Within r²SCAN, Y3NbPd12 (P4/mmm, no. 123) is found to have a bulk elastic modulus of 152 GPa. Within r²SCAN, Pd3Ge4 (R-3m, no. 166) is found to have a hyperbolic window width of 0.00 eV and a mean ε2 over 800–2500 nm (interband only, no Drude term) of 37. Within r²SCAN, LaPd2Ga3 (P6/mmm) is found to have a shear modulus G of 50.3 GPa, an E of 131 GPa, a negative ratio of transverse to axial strain of 0.31, a ρ_calc of 8.47 g/cm^3, a K of 112 GPa and a Ranganathan–Ostoja-Starzewski anisotropy index of 0.03. Within r²SCAN+U+rVV10, RbScVBr6 (P-31c, no. 163) is found to have an electron band mass of 28.00 m_e. Within r²SCAN, Ni8GaAs2 (Immm, no. 71) is found to have an As quadrupolar coupling magnitude of 13.6 MHz and a maximum arsenic nuclear quadrupole resonance (NQR) frequency of 7.21 MHz. C13H8N2OTe (C2, no. 5) was studied in r²SCAN+rVV10 shifted to the HSE06 gap, where its calculated absorption onset energy minus bandgap equals 0.08 eV, its photon energy hν at the 10 per micron onset of direct absorption equals 2.35 eV, its absorption coefficient at 589 nm from direct transitions equals 1.6 per μm and its maximum theoretical PV efficiency for a 0.5-micrometer-thick absorber (direct absorption only) equals 20.3 %. Li2In2SiSe6 (Cc, no. 9) was studied in r²SCAN+rVV10, where its average QTAIM charge of Li equals 0.89 e, its average QTAIM charge of In equals 1.16 e, its average QTAIM charge of Si equals 2.31 e and its average QTAIM charge of Se equals -1.07 e. Within r²SCAN+U, RbFeP2O7 (P21/c) is found to have an effective mass of electrons at an angle of 3° to [101] of 28 m_e. LiSrPdF6 (C2, no. 5) was studied in r²SCAN shifted to the HSE06 gap, where its static index of refraction (electronic only) equals 1.58, its ion-clamped dielectric constant equals 2.48, its refractive index at 589 nm equals 1.61, its long-wavelength Δn equals 0.054, its optical anisotropy Δn (589 nm) equals 0.058 and its photon energy hν at the 1 per micron onset of direct absorption equals 2.67 eV. Within r²SCAN+SOC, CdTcO4Br (C2/m, no. 12) is found to have an energy separation of the spin-split valence bands of 0.00 meV, a spin-splitting coefficient αVB of 0.00 eV Å, a SOC-induced conduction-band spin splitting of 0.00 meV and a conduction-band spin-splitting coefficient α of 0.00 eV Å. C18H22N2O6 (C2) was studied in r²SCAN+rVV10 shifted to the HSE06 gap, where its calculated absorption onset energy minus bandgap equals 0.12 eV, its photon energy hν at the 10 per micron onset of direct absorption equals 2.92 eV, its absorption coefficient at 589 nm from direct transitions equals 0.00 per μm and its maximum theoretical PV efficiency for a 0.5-micrometer-thick absorber (direct absorption only) equals 8.1 %. Within r²SCAN shifted to the HSE06 gap, CuCrHfS4 (Cm, no. 8) is found to have a n(589 nm) at 46° from c of 3.36, an index of refraction at 589 nm along a principal axis tilted 37° from a of 3.94 and an index of refraction for b-polarized light (589 nm) of 4.14.